DFT results

We ran HSE06 on r2SCAN geometries on an interstitial Ni atom in porous organosilicate glass (SiCOH) with two methyls per three Si atoms (charge q = +1, E_F − E_VBM = E_g/2, mean of the per-cell minimum-energy sites) (remark: not checked against measurements; the glass is a bond-switching model) and found that its solution energy (against a free Ni atom) is -1.88 eV. When a H interstitial next to Al-site Mg in AlN (charge 0, Cs symmetry, local vibrational mode: the 2nd highest of 3, a bend or wag of H across its bond to N) is calculated with PBEsol at r2SCAN's lattice, the harmonic wavenumber is 983 cm-1.